Calculated properties

AlBN2 (P-4m2), -0.75% biaxial strain in the (110) plane
functional: r²SCAN
ΔE vs. the undeformed cell: 1.522 meV/atom
average of the two in-plane principal stresses (tension taken as positive): -3.768 GPa

Be2Br3I (Cm)
functional: rVV10
CBM effective mass: 0.38 m_e

Li3PSe3S (Cm)
functional: PBEsol
low-frequency dielectric constant: 8.1

YAu2Si2 (I4/mmm)
functional: HSE06
volume per atom: 18.3 Å^3/atom

HfTi2 (P-62m)
functional: PBEsol
formation energy: 0.03 eV per atom

CsCl-type cobalt monosilicide
functional: HSEsol
volume per atom: 10.3 Å^3/atom

CsRbIn2Cl6 (Cm)
functional: PET-OMAD-S+D3(BJ) (machine-learned potential)
volume per atom: 32.6 Å^3/atom

BaGa3In (I4mm)
functional: HISS
mean density of states in a window of roughly ±0.2 eV centred on EF: 0.226 states/eV per atom

Al6As5Sb (P3m1)
functional: PBEsol
CBM effective mass: 0.32 m_e

SrNiCu2 (R3m)
functional: PET-OMat-S (machine-learned potential)
volume per atom: 19.4 Å^3/atom

Ba2LaNbO6 (I4/m), +1.6% uniaxial strain along [100]
functional: PET-OMAD-S (machine-learned potential)
remark: without LO-TO splitting
highest-frequency Γ mode without LO–TO splitting: 733 cm⁻¹

GaInAsN (P3m1)
functional: PET-OMat-S (machine-learned potential)
remark: without LO-TO splitting
highest-frequency Γ mode without LO–TO splitting: 556 cm⁻¹

NaCaP (F-43m)
functional: PET-OMAD-S (machine-learned potential)
volume per atom: 25.2 Å^3/atom

B19 MoPt
functional: PET-OMAD-S (machine-learned potential)
polycrystalline shear modulus in the Voigt-Reuss-Hill approximation: 141.7 GPa
modulus of elasticity (Hill average): 365.2 GPa
Poisson's ratio (Voigt–Reuss–Hill average): 0.288
longitudinal sound speed in the polycrystalline material: 5.414 km s⁻¹
aggregate shear-wave velocity VS: 2.952 km s⁻¹
Debye temperature derived from elastic moduli: 398.7 K

RuIrAu2 (I-4m2)
functional: LDA
formation energy: 0.45 eV per atom

CrB (Pnma)
functional: r²SCAN
frequency of the lowest Γ-point optical mode (negative values denote imaginary frequencies): 228.6 cm⁻¹